Computed values

| crystal | symmetry | method | result |
|---|---|---|---|
| B1 Ir1 Pd1 | Fdd2 | r2SCAN | avg. on-site spring constant k of Ir 312 N/m; avg. on-site spring constant k of Pd 135 N/m; avg. on-site spring constant k of B 164 N/m |
| LiEuP4O12 | C2/c | r2SCAN | avg. on-site spring constant k of Li 73 N/m; avg. on-site spring constant k of Eu 188 N/m; avg. on-site spring constant k of P 1027 N/m; avg. on-site spring constant k of O 388 N/m |